4H-silicon carbide, Pt(i), 4H polytype, charge +1, spin 1/2, about C1 symmetry, nucleus: C with 3 Si at 1.79 to 2.17 Å and 1 Pt at 1.93 Å, with the most spin; HSE06; A_iso(¹³C): 80.4 MHz; anisotropic ¹³C HFC A_aniso (A∥ = A_iso + 2A_aniso): 46.4 MHz; net unpaired spin inside the atomic Voronoi polyhedron: 0.500 electrons; spin-up minus spin-down s occupation in the atom's PAW sphere: 0.020 electrons; PAW-sphere p spin population of the atom: 0.259 electrons
carbon (C) [Fd-3m, cubic], Ni(C), charge -2, spin 1, about C3v symmetry, nucleus: C with 3 C at 1.48 Å and 1 Ni at 1.77 Å, 1.77 Å from the atom with the most spin; DD-PBE0 on HSE06 geometries; A_iso(¹³C): -5.95 MHz; anisotropic ¹³C HFC A_aniso (A∥ = A_iso + 2A_aniso): 0.86 MHz; net unpaired spin inside the atomic Voronoi polyhedron: 0.014 electrons